## calcite-type FeBO3 (R-3c), neutral O interstitial, 40-atom cell
r2SCAN meta-GGA results
net magnetic moment of the simulation cell (spin only): 0.000 μ_B
largest local magnetic moment (spin contribution): 3.921 μ_B

## TiSi₂O₆ (C222), Sb_Ti center, 1 in every 4 substituted
DFT (PBE) results
net magnetic moment of the simulation cell (spin only): 1 μ_B
largest local magnetic moment (spin contribution): 0.224 μ_B

## SnSi₅C₆ (P3m1), P_C center (site 6 of 6), 1 in every 24 substituted
PW91 results
remark: doubtful
net magnetic moment of the simulation cell (spin only): 0.003 μ_B
largest local magnetic moment (spin contribution): 0.001 μ_B

## Al₂B₃N₅ (R3m), Ge_Al center (site 2 of 2), 1 in every 8 substituted
DFT (PBEsol) results
remark: doubtful: the moment doesn't fit the electron count, so bands are partly filled on this k-mesh
net magnetic moment of the simulation cell (spin only): 0.610 μ_B
largest local magnetic moment (spin contribution): 0.010 μ_B